Compound; Case; Functional; Remark; Result
Si vacancy with added 4 H near the interface of Si₃N₄ on Si(001); 3.8 angstroms inside the silicon from interface 1; hybrid DFT (HSE06); "one site in one model; one charge is only metastable; this method missed its lab check"; "transition level above valence band of Si (+2/0) -0.23 eV; transition level above valence band of Si (+1/0) -0.46 eV"
Cl interstitial close to the Si(001)/Si₄O₅N₂ interface; 0.1 Å on the Si side of interface 2, coordinated by 1 Si at charge +1 and by 1 Si at charge -1; hybrid DFT (HSE06); "one site in one model; includes a wider rearrangement of the stack; the defect moves or rebonds away from this site; not converged with the cell's size; this method missed its lab check"; "transition level above valence band of Si (+1/-1) 0.77 eV; transition level below conduction band of Si (+1/-1) 0.36 eV; transition level above valence band of amorphous Si4O5N2 (+1/-1) 2.98 eV; transition level below conduction band of amorphous Si4O5N2 (+1/-1) 3.02 eV"
O interstitial close to the Si(001)/SiO₂ interface; 0.4 Å on the Si side of interface 1, coordinated by 2 Si at charge +2 and by 2 Si at charge -2; TASK; "one site in one model; one charge is only metastable; includes a wider rearrangement of the stack; its rebonding leaves an atom further out short of a bond; the same calculation in HSE06 missed its lab check"; transition level above valence band of Si (-1/-2) 1.17 eV
O vacancy in the near-interface region of Al-doped HfO₂/SiO₂ on Si(001); 0.5 Å into the amorphous SiO2 from interface 2, the first interface of SiO2 with HfO2; DFT (r2SCAN); "one site in one model; one charge is only metastable; includes a wider rearrangement of the stack; the same calculation in HSE06 missed its lab check"; transition level above valence band of Si (+1/0) -2.20 eV
Si-site In complexed with H in the vicinity of the Si(001)–HfO₂ interface; top interface HfO₂/Si(001), no. 1, 3.0 Å on the Si side; hybrid DFT (HSE06); "one site in one model; its depth differs with its charge; this method missed its lab check"; transition level above valence band of Si (+1/0) 0.22 eV